At the r²SCAN level, Al$_{3}$Pd$_{2}$RhHf$_{3}$ (P-62m, hexagonal) shows a quadrupole coupling size (Al) of 4.28 MHz and a highest NQR line (Al) of 1.18 MHz.